First-principles data

crystal & symmetry & theory & calculated max. energy gap near E_F [eV] & calculated HOMO-LUMO energy gap ΔE_HL [eV] \\
\hline
CaHfN₂ & R-3m & HSE06 & 1.457 & 1.457 \\
BeSnPAs & I2₁2₁2₁ & r²SCAN & 0.997 & 0.997 \\